DFT results

Q: What does HISS give for a neutral interstitial hydrogen atom in USiS (P4/nmm) (24-atom cell)?
A: The total spin moment per cell is 16.48 μB and the highest spin magnetic moment among all atomic sites is 1.852 μB.

Q: What does r²SCAN give for a neutral S-on-P antisite in CoPS (Pmn21) (24-atom cell)?
A: The total spin moment per cell is 0.952 μB and the highest spin magnetic moment among all atomic sites is 0.435 μB.